Formula, Case, Functional, Remark, Result
gaseous MnI, name: manganese monoiodide, binary-encounter-Bethe (BEB) theory on G0W0 levels//ωB97X-D3(BJ), not checked against measurements, total electron ionization cross section at 50 eV 10.0 Å²; total electron ionization cross section at 70 eV 9.82 Å²; total electron ionization cross section at 100 eV 9.09 Å²; total electron ionization cross section at 200 eV 6.90 Å²; total electron ionization cross section at 500 eV 4.02 Å²; total electron ionization cross section at 1000 eV 2.45 Å²
gaseous VMe, name: methylvanadium, binary-encounter-Bethe (BEB) theory on G0W0 levels//ωB97X-D3(BJ), not checked against measurements, total electron ionization cross section at 50 eV 8.75 Å²; total electron ionization cross section at 70 eV 8.96 Å²; total electron ionization cross section at 100 eV 8.59 Å²; total electron ionization cross section at 200 eV 6.82 Å²; total electron ionization cross section at 500 eV 4.06 Å²; total electron ionization cross section at 1000 eV 2.48 Å²
gaseous V(NEtMe)2, name: bis(ethylmethylamido)vanadium, binary-encounter-Bethe (BEB) theory on G0W0 levels//ωB97X-D3(BJ), not checked against measurements, total electron ionization cross section at 50 eV 27.5 Å²; total electron ionization cross section at 70 eV 28.9 Å²; total electron ionization cross section at 100 eV 28.1 Å²; total electron ionization cross section at 200 eV 22.4 Å²; total electron ionization cross section at 500 eV 13.2 Å²; total electron ionization cross section at 1000 eV 8.01 Å²
gaseous MoO, name: molybdenum monoxide, binary-encounter-Bethe (BEB) theory on G0W0 levels//ωB97X-D3(BJ), not checked against measurements, total electron ionization cross section at 50 eV 7.50 Å²; total electron ionization cross section at 70 eV 7.77 Å²; total electron ionization cross section at 100 eV 7.54 Å²; total electron ionization cross section at 200 eV 6.06 Å²; total electron ionization cross section at 500 eV 3.63 Å²; total electron ionization cross section at 1000 eV 2.22 Å²
gaseous Zr(OH)2, name: dihydroxozirconium, binary-encounter-Bethe (BEB) theory on G0W0 levels//ωB97X-D3(BJ), not checked against measurements; a ground state's spin is unsure, total electron ionization cross section at 50 eV 9.92 Å²; total electron ionization cross section at 70 eV 10.3 Å²; total electron ionization cross section at 100 eV 10.0 Å²; total electron ionization cross section at 200 eV 8.02 Å²; total electron ionization cross section at 500 eV 4.79 Å²; total electron ionization cross section at 1000 eV 2.93 Å²
gaseous ScCp3, name: tris(cyclopentadienyl)scandium, binary-encounter-Bethe (BEB) theory on G0W0 levels//ωB97X-D3(BJ), not checked against measurements, total electron ionization cross section at 50 eV 39.8 Å²; total electron ionization cross section at 70 eV 41.4 Å²; total electron ionization cross section at 100 eV 39.9 Å²; total electron ionization cross section at 200 eV 31.2 Å²; total electron ionization cross section at 500 eV 18.1 Å²; total electron ionization cross section at 1000 eV 10.9 Å²
gaseous Ni(acac), name: (acetylacetonato)nickel, binary-encounter-Bethe (BEB) theory on G0W0 levels//ωB97X-D3(BJ), not checked against measurements, total electron ionization cross section at 50 eV 18.5 Å²; total electron ionization cross section at 70 eV 20.2 Å²; total electron ionization cross section at 100 eV 20.4 Å²; total electron ionization cross section at 200 eV 17.4 Å²; total electron ionization cross section at 500 eV 11.0 Å²; total electron ionization cross section at 1000 eV 6.95 Å²
gaseous GaMe(nPr), name: methyl(propyl)gallium, binary-encounter-Bethe (BEB) theory on G0W0 levels//ωB97X-D3(BJ), not checked against measurements, total electron ionization cross section at 50 eV 15.3 Å²; total electron ionization cross section at 70 eV 16.0 Å²; total electron ionization cross section at 100 eV 15.4 Å²; total electron ionization cross section at 200 eV 12.2 Å²; total electron ionization cross section at 500 eV 7.31 Å²; total electron ionization cross section at 1000 eV 4.52 Å²
gaseous ZrMe3, name: trimethylzirconium, binary-encounter-Bethe (BEB) theory on G0W0 levels//ωB97X-D3(BJ), not checked against measurements, total electron ionization cross section at 50 eV 16.1 Å²; total electron ionization cross section at 70 eV 16.5 Å²; total electron ionization cross section at 100 eV 15.6 Å²; total electron ionization cross section at 200 eV 12.0 Å²; total electron ionization cross section at 500 eV 6.86 Å²; total electron ionization cross section at 1000 eV 4.12 Å²
gaseous In(OH)(Me-amd)2, "name: bis(N,N'-dimethylacetamidinato)(hydroxo)indium", binary-encounter-Bethe (BEB) theory on Hartree-Fock orbitals with an ωB97M-V threshold, not checked against measurements, total electron ionization cross section at 50 eV 30.5 Å²; total electron ionization cross section at 70 eV 33.1 Å²; total electron ionization cross section at 100 eV 32.8 Å²; total electron ionization cross section at 200 eV 26.8 Å²; total electron ionization cross section at 500 eV 16.2 Å²; total electron ionization cross section at 1000 eV 9.92 Å²
gaseous GeBr, name: bromogermylidyne radical, binary-encounter-Bethe (BEB) theory on G0W0 levels//ωB97X-D3(BJ), not checked against measurements, total electron ionization cross section at 50 eV 8.78 Å²; total electron ionization cross section at 70 eV 8.55 Å²; total electron ionization cross section at 100 eV 7.74 Å²; total electron ionization cross section at 200 eV 5.55 Å²; total electron ionization cross section at 500 eV 3.01 Å²; total electron ionization cross section at 1000 eV 1.77 Å²
gaseous AlMe, name: methylaluminium, binary-encounter-Bethe (BEB) theory on G0W0 levels//ωB97X-D3(BJ), not checked against measurements, total electron ionization cross section at 50 eV 7.44 Å²; total electron ionization cross section at 70 eV 7.30 Å²; total electron ionization cross section at 100 eV 6.68 Å²; total electron ionization cross section at 200 eV 4.87 Å²; total electron ionization cross section at 500 eV 2.68 Å²; total electron ionization cross section at 1000 eV 1.58 Å²
gaseous Rh(allyl)2, name: bis(allyl)rhodium, binary-encounter-Bethe (BEB) theory on G0W0 levels//ωB97X-D3(BJ), not checked against measurements, total electron ionization cross section at 50 eV 23.3 Å²; total electron ionization cross section at 70 eV 24.3 Å²; total electron ionization cross section at 100 eV 23.5 Å²; total electron ionization cross section at 200 eV 18.5 Å²; total electron ionization cross section at 500 eV 10.9 Å²; total electron ionization cross section at 1000 eV 6.58 Å²
gaseous W(C6H6)2, name: bis(benzene)tungsten, binary-encounter-Bethe (BEB) theory on G0W0 levels//ωB97X-D3(BJ), not checked against measurements, total electron ionization cross section at 50 eV 39.6 Å²; total electron ionization cross section at 70 eV 40.4 Å²; total electron ionization cross section at 100 eV 38.2 Å²; total electron ionization cross section at 200 eV 29.4 Å²; total electron ionization cross section at 500 eV 16.8 Å²; total electron ionization cross section at 1000 eV 10.1 Å²
gaseous ZnCp2, name: bis(cyclopentadienyl)zinc, binary-encounter-Bethe (BEB) theory on G0W0 levels//ωB97X-D3(BJ), not checked against measurements, total electron ionization cross section at 50 eV 25.2 Å²; total electron ionization cross section at 70 eV 26.7 Å²; total electron ionization cross section at 100 eV 26.1 Å²; total electron ionization cross section at 200 eV 21.2 Å²; total electron ionization cross section at 500 eV 12.9 Å²; total electron ionization cross section at 1000 eV 7.95 Å²
gaseous GaMe(OMe), name: methoxo(methyl)gallium, binary-encounter-Bethe (BEB) theory on G0W0 levels//ωB97X-D3(BJ), not checked against measurements, total electron ionization cross section at 50 eV 10.8 Å²; total electron ionization cross section at 70 eV 11.6 Å²; total electron ionization cross section at 100 eV 11.4 Å²; total electron ionization cross section at 200 eV 9.32 Å²; total electron ionization cross section at 500 eV 5.76 Å²; total electron ionization cross section at 1000 eV 3.61 Å²
gaseous ZrCpMe2, name: (cyclopentadienyl)dimethylzirconium, binary-encounter-Bethe (BEB) theory on G0W0 levels//ωB97X-D3(BJ), not checked against measurements, total electron ionization cross section at 50 eV 24.2 Å²; total electron ionization cross section at 70 eV 25.0 Å²; total electron ionization cross section at 100 eV 23.9 Å²; total electron ionization cross section at 200 eV 18.5 Å²; total electron ionization cross section at 500 eV 10.7 Å²; total electron ionization cross section at 1000 eV 6.41 Å²
gaseous Mo(O2CH), name: (formato)molybdenum, binary-encounter-Bethe (BEB) theory on G0W0 levels//ωB97X-D3(BJ), not checked against measurements, total electron ionization cross section at 50 eV 11.1 Å²; total electron ionization cross section at 70 eV 11.8 Å²; total electron ionization cross section at 100 eV 11.6 Å²; total electron ionization cross section at 200 eV 9.53 Å²; total electron ionization cross section at 500 eV 5.77 Å²; total electron ionization cross section at 1000 eV 3.54 Å²
gaseous PdCp2, name: bis(cyclopentadienyl)palladium, binary-encounter-Bethe (BEB) theory on G0W0 levels//ωB97X-D3(BJ), not checked against measurements; a ground state's spin is unsure, total electron ionization cross section at 50 eV 30.9 Å²; total electron ionization cross section at 70 eV 32.2 Å²; total electron ionization cross section at 100 eV 31.2 Å²; total electron ionization cross section at 200 eV 24.7 Å²; total electron ionization cross section at 500 eV 14.5 Å²; total electron ionization cross section at 1000 eV 8.82 Å²
gaseous TaHCl2, name: dichlorohydridotantalum, binary-encounter-Bethe (BEB) theory on G0W0 levels//ωB97X-D3(BJ), not checked against measurements, total electron ionization cross section at 50 eV 12.2 Å²; total electron ionization cross section at 70 eV 12.5 Å²; total electron ionization cross section at 100 eV 11.9 Å²; total electron ionization cross section at 200 eV 9.12 Å²; total electron ionization cross section at 500 eV 5.21 Å²; total electron ionization cross section at 1000 eV 3.13 Å²
gaseous PdMe2(PMe3), name: dimethyl(trimethylphosphine)palladium, binary-encounter-Bethe (BEB) theory on G0W0 levels//ωB97X-D3(BJ), not checked against measurements, total electron ionization cross section at 50 eV 27.6 Å²; total electron ionization cross section at 70 eV 28.7 Å²; total electron ionization cross section at 100 eV 27.6 Å²; total electron ionization cross section at 200 eV 21.7 Å²; total electron ionization cross section at 500 eV 12.7 Å²; total electron ionization cross section at 1000 eV 7.66 Å²
gaseous Si(NMe2)2(OiPr), name: bis(dimethylamido)(isopropoxo)silicon, binary-encounter-Bethe (BEB) theory on G0W0 levels//ωB97X-D3(BJ), not checked against measurements, total electron ionization cross section at 50 eV 29.6 Å²; total electron ionization cross section at 70 eV 31.3 Å²; total electron ionization cross section at 100 eV 30.4 Å²; total electron ionization cross section at 200 eV 24.0 Å²; total electron ionization cross section at 500 eV 14.1 Å²; total electron ionization cross section at 1000 eV 8.50 Å²
gaseous V(NH2), name: amidovanadium, binary-encounter-Bethe (BEB) theory on G0W0 levels//ωB97X-D3(BJ), not checked against measurements, total electron ionization cross section at 50 eV 8.16 Å²; total electron ionization cross section at 70 eV 8.43 Å²; total electron ionization cross section at 100 eV 8.18 Å²; total electron ionization cross section at 200 eV 6.62 Å²; total electron ionization cross section at 500 eV 4.00 Å²; total electron ionization cross section at 1000 eV 2.46 Å²
gaseous Mo(NCMe)2, name: bis(acetonitrile)molybdenum, binary-encounter-Bethe (BEB) theory on Hartree-Fock orbitals with an ωB97M-V threshold, not checked against measurements, total electron ionization cross section at 50 eV 16.3 Å²; total electron ionization cross section at 70 eV 17.3 Å²; total electron ionization cross section at 100 eV 17.0 Å²; total electron ionization cross section at 200 eV 13.7 Å²
gaseous SiMe2(NC4H8), name: dimethyl(pyrrolidino)silicon, binary-encounter-Bethe (BEB) theory on G0W0 levels//ωB97X-D3(BJ), not checked against measurements, total electron ionization cross section at 50 eV 22.9 Å²; total electron ionization cross section at 70 eV 23.9 Å²; total electron ionization cross section at 100 eV 22.9 Å²; total electron ionization cross section at 200 eV 17.8 Å²; total electron ionization cross section at 500 eV 10.3 Å²; total electron ionization cross section at 1000 eV 6.17 Å²
gaseous Ta(NtBu)(NEtMe)2, name: (tert-butylimido)bis(ethylmethylamido)tantalum, binary-encounter-Bethe (BEB) theory on G0W0 levels//ωB97X-D3(BJ), not checked against measurements, total electron ionization cross section at 50 eV 42.1 Å²; total electron ionization cross section at 70 eV 44.1 Å²; total electron ionization cross section at 100 eV 42.5 Å²; total electron ionization cross section at 200 eV 33.3 Å²; total electron ionization cross section at 500 eV 19.4 Å²; total electron ionization cross section at 1000 eV 11.7 Å²
gaseous Mo(C2H4)(CO)5, name: pentacarbonyl(ethylene)molybdenum, binary-encounter-Bethe (BEB) theory on G0W0 levels//ωB97X-D3(BJ), not checked against measurements, total electron ionization cross section at 50 eV 24.5 Å²; total electron ionization cross section at 70 eV 26.6 Å²; total electron ionization cross section at 100 eV 26.5 Å²; total electron ionization cross section at 200 eV 21.9 Å²; total electron ionization cross section at 500 eV 13.3 Å²; total electron ionization cross section at 1000 eV 8.20 Å²